First-principles data

Within HISS, the (0 1 0) surface plane of Cd<sub>5</sub>ZnO<sub>6</sub> (space group C2/m, no. 12) (9.8 Å film) is found to have an E<sub>surf</sub> of 1.34 J/m².
Within HSE06, the (11-20) surface plane of ScSH (space group P-6m2, no. 187) (5.2 Å film) is found to have an E<sub>vac</sub> − E<sub>CBM</sub> of 3.47 eV.